First-principles data

According to DFT (PBEsol), the (11-20) surface of AgTaO3 (R-3c) (10.9 Å film) has a mean distance to the nearest neighbour of 1.988 Å, a distance between the film's outermost nuclei of 10.36 Å and a shortest distance between two atoms of 1.837 Å.
At the DFT (PBEsol) level, a (010)-oriented surface of arsenopyrite FeAsS (8.4 Å thick film) (remark: doubtful) shows a mean distance to the nearest neighbour of 2.180 Å, a distance between the film's outermost nuclei of 7.144 Å and a shortest distance between two atoms of 2.076 Å.
At the r2SCAN meta-GGA level, a (001)-oriented surface of HfSnO4 (hafnium tin oxide) (#11) (13.6 Å thick film) shows a mean distance to the nearest neighbour of 2.053 Å, a distance between the film's outermost nuclei of 11.78 Å and a shortest distance between two atoms of 2.011 Å.
According to DFT-LDA, a (100)-oriented surface of LaPd2As2 (lanthanum palladium arsenide) (#139) (8.5 Å thick film) has a mean distance to the nearest neighbour of 2.579 Å, a distance between the film's outermost nuclei of 6.812 Å and a shortest distance between two atoms of 2.437 Å.